Simulation summary

Formula  Symmetry  Case  Theory  Remark  Result  experiment
Cs2SeF2BrCl3  Fmm2  -  r²SCAN+D3(BJ)-ATM  -  mean electron mass 0.77 electron masses  -
PdSe2  Pa-3  at 16 GPa  DFT-PBEsol  -  lattice constant a 5.908 Å; density 8.514 g/cm³; mean distance to the nearest neighbour 2.453 Å; shortest distance from Pd to its first shell of neighbours 2.453 Å; longest distance from Pd to its first shell of neighbours 2.453 Å; change in volume -11.50 %  PdSe2 (distorted pyrite-type orthorhombic, Pbca) at ambient pressure: density 6.77 g/cm³
In4AlP5  Imm2  -  PET-OMat-S (machine-learned potential)  -  volume 25.2 Å³ per atom  -
SnGe3Si6  Imm2  +3% biaxial strain in the (100) plane  DFT-PBEsol  -  energy relative to the unstrained cell 20.04 meV/atom; mean in-plane stress, positive in tension 4.748 GPa  -
InGa2AlAs4  Pmm2  +2.4% biaxial strain in the (100) plane, other dimensions held  DFT (r2SCAN)  without LO-TO splitting  top optical phonon 356 cm⁻¹  -
Cd2Hg2SeS2Te  Pm  -2% uniaxial strain along [010]  Stillinger-Weber (force field)  -  lowest optical phonon at the zone centre (negative if imaginary) 50.81 cm⁻¹  -
VCuAl  I4mm  -  DFT (LDA)  -  volume 12.6 Å³ per atom  -
BaSnTe  P-6m2  -  optB86b-vdW  -  energy of formation -0.80 eV per atom  -